Calculated properties

zircon-type yttrium orthovanadate was studied in r²SCAN, where its r2SCAN-BTE orientationally averaged lattice thermal conductivity at 600 K in the isotopically pure limit equals 4.61 W m⁻¹ K⁻¹ and its 4-phonon to total scattering rate ratio for heat-carrying modes (phonon BTE, r2SCAN, 600 K) equals 15 %.